DFT results

Compound; Space group; Theory; Result
magnesium silicon nitride (MgSiN2); P-6m2, hexagonal; r²SCAN+rVV10; "density of electronic states g(E) within roughly 0.2 eV on either side of the Fermi level 0.538 states/eV per atom; average Fermi velocity 1.939 10⁵ m/s"
W3TiHf2C2; P3m1, trigonal; DFT-r2SCAN; density of electronic states g(E) within roughly 0.2 eV on either side of the Fermi level 0.846 states/eV per atom
IrRuMoNb; F-43m, cubic; WC; "density of electronic states g(E) within roughly 0.2 eV on either side of the Fermi level 1.671 states/eV per atom; average Fermi velocity 2.468 10⁵ m/s"
Zn4Ag4Pd; I4/mmm, tetragonal; DFT (LDA); density of electronic states g(E) within roughly 0.2 eV on either side of the Fermi level 0.319 states/eV per atom